DFT results

Compound; Symmetry; System; Method; ΔHf [eV per atom]; experiment
hexagonal BaAl(BO3)F2; P-62c; -; DFT (r2SCAN); -3.45; -
rhombohedral NH4I3; R3m; -; r2SCAN+D4; -0.35; NH4I3 (orthorhombic, Pnma): formation enthalpy = -216 kJ/mol
monoclinic Li2ZrBr4Cl2; C2/c; -; DFT (r2SCAN); -1.83; -
monoclinic BaBiO3; C2/m; -; r2SCAN+rVV10; -2.07; -
monoclinic Li4CdIrO6; C2; -; DFT (r2SCAN); -1.56; -
RbCuO; Cmcm; -; DFT (r2SCAN); -1.05; -
monoclinic K2SrSnI6; P2_1/c; -; DFT (r2SCAN); -1.42; -
trigonal Ca3Cu2Be2P4; P-3m1; -; hybrid DFT (HSE06); -0.87; -
orthorhombic Mn(OH)Cl; Pmn2_1; -; r2SCAN+U+rVV10; -1.55; -
tetragonal Cu2CrO5; I4_1/a; -; DFT (r2SCAN); -1.22; -
orthorhombic SrCaPb2O6; Pmn2_1; -; DFT (r2SCAN); -1.94; -
orthorhombic Ba4B2ON4; Cmce; -; DFT (r2SCAN); -1.50; -
rhombohedral BaPoO3; R-3c; -; DFT (r2SCAN); -1.96; -
monoclinic Mn2MoO4; C2/c; -; r2SCAN+U; -2.00; -
CuO; P42/mmc; -; DFT (r2SCAN); -0.75; CuO (C2/c): formation enthalpy = -37.1 kcal/mol (298 K)
tetragonal Cs2MnAuCl6; I4/mmm; -; DFT (PBE); -1.32; -
LuMn4Si2H2; P42/mnm; -; DFT (r2SCAN); -0.37; -
monoclinic CuCr2S4; P2_1/m; -; DFT (PBE); -0.45; -
HfTaTe4; P2/m; -; r2SCAN+rVV10; -0.66; -
K2Pd3Se4; Fmmm; no spin; r2SCAN+rVV10; -0.78; -
Rb2SnSb2Se6; P-3; -; r2SCAN+rVV10; -0.72; -
SrCaAs; I4/mmm; -; r2SCANh; -1.17; -
rhombohedral TlBrO3; R3m; -; r2SCANh; -0.19; TlBrO3 (phase not stated): formation enthalpy = -32.6 kcal/mol (single crystal, 298 K)
tetragonal HfNiPdZn; P4/nmm; -; DFT (r2SCAN); -0.55; -
cubic TlMo2F7; Fm-3m; -; hybrid DFT (HSE06); -2.08; -
orthorhombic LaNi; Cmcm; -; DFT (PBE); -0.32; formation enthalpy = -49.6 kJ/mol (CrB type)
Ag3W3O10; P2/m; -; DFT (PBEsol); -1.54; -
rhombohedral Pt2Te3; R-3c; -; optB86b-vdW; -0.25; -
tetragonal KNi2Sb2; I4/mmm; -; r2SCAN+rVV10; -0.23; -
orthorhombic VFe2B2; Pmma; -; DFT (r2SCAN); -0.48; -
orthorhombic Cs5Rb3Ca4Cl16; Pmc2_1; -; r2SCAN+rVV10; -2.55; -
hexagonal In2Nb3Tc3Te6; P-6; -; r2SCAN+rVV10; -0.38; -